Compound & Space group & Functional & Calculated band gap [eV] \\
\hline
RbCuO & I4/mmm & HSEsol & 2.68 \\